Compound  Symmetry  Method  Plasma energy ħω_p [eV]  rms Fermi velocity ⟨v_F²⟩^(1/2) [×10⁵ m/s]  Bulk resistivity × electron mean free path [×10⁻¹⁶ Ω m²]  Lowest plasma frequency ωp [eV]  Largest principal value of ωp [eV]  ρλ along the most favorable axis [×10⁻¹⁶ Ω m²]
tetragonal HfNbZn6  P4/mmm  DFT-r2SCAN  4.08  4.69  15.0  3.60  4.29  13.3
Ba2La4Sb3N2  I4/mmm  r2SCAN+rVV10  1.71  3.54  63.1  0.39  2.08  43.1
monoclinic FMn3O5  C2/m  r2SCAN+U  1.60  2.55  52.7  1.10  2.07  32.2
monoclinic AsBa4ClI2  P2/m  r2SCAN+rVV10  2.91  5.16  32.3  2.66  3.24  27.2
tetragonal Ir2NbZn  I4/mmm  DFT-r2SCAN  5.48  7.38  12.4  3.36  8.20  5.61
orthorhombic GeNi2Rh  Fmmm  DFT-r2SCAN  2.60  2.51  20.4  2.07  2.90  16.5
tetragonal CaGaLa2O  P4/mmm  DFT-r2SCAN  3.03  4.18  23.9  2.47  3.27  20.9
Cr2MnPd9  P4/mmm  DFT-r2SCAN  3.70  2.62  11.1  3.26  3.90  10.2